[r²SCAN+rVV10//rev-vdW-DF2] N2H4* on tmm-precovered Ru(0001) (2.0 tmm/nm²), 1.02 nm² cell, tmm: trimethylenemethane (remark: the same calculation in rev-vdW-DF2 missed its lab check on clean surfaces): chemisorption or physisorption energy (negative if bound) = -1.48 eV, change in E_ads with respect to the pristine surface (positive = less strongly bound) = 0.44 eV